Simulation summary

Q: What does r2SCAN on r2SCAN+rVV10 geometries give for a surface Ru atom (bonded to 9 Ru, and to Cl of the adsorbate; 1.2 Å below the adsorbate-free surface's top heavy atom; one of 2 alike) beside intact adsorbed TaCl5 on Ru(0001), with a quarter layer of O in hcp hollows (2×2) (coverage 0.99 per nm²)?
A: The Ru Bader charge (ground state) is 0.10 e and the q_Bader(Ru) with the core hole (hole charge included) is -0.19 e.